Simulation summary

Zn2NaKP2 [P-3m1]
functional: PBE0-1/3
calculated lowest direct bandgap: 3.052 eV

Cu4PtIrMg2 [I4/mmm]
functional: DFT (PBEsol)
average volume per atom: 13.3 Å3/atom